Calculated properties

* γ-manganese dioxide (C2/m, monoclinic): HSE06 computed energy band gap 2.3 eV; vs lab value: MnO2 (β): band gap = 0.26 eV (thermal gap from intrinsic conduction, intrinsic conductivity vs temperature)
* FePd8Cu2 (C2/m): r2SCAN nearest-neighbour Pd–Cu distance 2.64 angstrom, nearest-neighbour Fe–Pd distance 2.66 angstrom, shortest Pd–Pd bond length 2.69 angstrom
* KCrV2O7 (P2/c): r²SCAN+U Pugh ratio (K/G) 1.67, speed of longitudinal sound waves 5.83 km/s, v_t 3.36 km/s, average elastic wave velocity v_m 3.73 km/s, Debye characteristic temperature 485 K, lower limit of lattice thermal conductivity 1.3 W/(m·K)
* Ba5PtN (C2/c): r2SCAN net spin magnetisation including spin-orbit coupling 0.40 μB per formula unit
* IrPdAs (P4/nmm): r2SCAN 4p orbital population per As atom (occupied states) 3.3, occupied As 4p band center relative to the Fermi level -5.54 eV
* orthorhombic Cs5AsS4Cl2 (Amm2, orthorhombic): r²SCAN+rVV10 m*_DOS (electrons) 2.3 m0, effective density of states for electrons at room temperature 8.6e+19 cm⁻³, CB1–CB2 separation 1.47 eV, effective mass (holes) 4.8 m0, density of states effective mass of holes 13 m0, effective density of states for holes at room temperature 1.2e+21 cm⁻³
* LaWC2 (Pnma): r2SCAN average imaginary part of the interband relative permittivity (800–2500 nm) 23
* triclinic La4V5Si4O22 (P-1, triclinic): r²SCAN+U second-order elastic constant C11 265 GPa, second-order elastic constant C12 117 GPa, second-order elastic constant C13 92.8 GPa, second-order elastic constant C22 245 GPa, second-order elastic constant C23 119 GPa, second-order elastic constant C33 307 GPa